Within PET-MAD-S 1.6 (machine-learned potential), Ti2MoCN2 [#139] is found to have a stiffness matrix element C44 of 65.16 GPa, a Poisson's ratio from the Hill-averaged bulk and shear moduli of 0.312, a longitudinal sound velocity vl (polycrystalline) of 8.122 km/s, a shear sound speed (polycrystalline) of 4.249 km/s and a θD^el of 660.8 K.

PdPtGe [I-4m2] was studied in PBEsol (remark: without LO-TO splitting), where its highest optical phonon frequency at Γ equals 231 cm⁻¹.

Within r2SCAN, B2NAs [#115] ((001) biaxial strain, ε = +2%) is found to have a strain energy of 10.06 meV atom⁻¹ and a mean in-plane stress σ∥ (positive = tensile) of 8.372 GPa.

Within PET-OMAD-S (machine-learned potential), Rb4BrCl3 [#221] is found to have a mean atomic volume of 36.4 Å^3/atom.

Within PBEsol, CdZn2SeTe2 [#119] is found to have an electron effective mass m* of 0.07 m0.

Within HSEsol, Na3As-type lithium phosphide is found to have a theoretical energy band gap of 1.25 eV.

Within r2SCAN, half-Heusler HfPtGe [F-43m] (-1% biaxial strain in the (110) plane) is found to have a theoretical Eg^dir of 1.670 eV.

Within r2SCAN, rocksalt strontium sulphide (uniaxially strained by +3.6% along [111]) is found to have a strain energy of 7.472 meV atom⁻¹ and a stress along the uniaxial loading direction (positive for tension) of 2.654 GPa.

hexagonal diamond silicon ((10-10) biaxial strain, ε = -3%) was studied in GFN1-xTB (tight binding) (remark: doubtful: the gap is so narrow that the bands may be crossed or inverted), where its theoretical Eg^dir equals 0.376 eV. Experimentally, unstrained Si (phase not stated) has a smallest direct gap of 3.4 eV (4 K).

Within LDA, AuCu3-type YIn3 [Pm-3m] is found to have an average DOS within approximately ±0.2 eV of the Fermi level of 0.431 states/eV per atom and a Fermi velocity averaged over the Fermi surface of 7.274 10⁵ m/s.

InGa2AlAs4 [#115] was studied in SCAN, where its theoretical Eg^dir equals 0.745 eV.

Within TPSS, TaW3 [#221] (in the TaCo3 lattice) is found to have an average DOS within approximately ±0.2 eV of the Fermi level of 0.983 states/eV per atom and a Fermi velocity averaged over the Fermi surface of 4.966 10⁵ m/s.

Within LDA, Mg2SeS [#123] is found to have a theoretical energy band gap of 2.01 eV.

germanium oxide [#141] was studied in PBEsol, where its incompressibility equals 182 GPa. When GeO2 (amorphous) is measured, the bulk modulus is 24 GPa (adiabatic).

ScInN2 [#166] was studied in PBEsol, where its electron effective mass m* equals 0.69 m0.

Within optB86b-vdW, AlB2-type tantalum diboride [#191] is found to have a ρλ perpendicular to the c-axis of 5.869 10⁻¹⁶ Ω m² and a ρ0 × λ (∥ c) of 5.806 10⁻¹⁶ Ω m².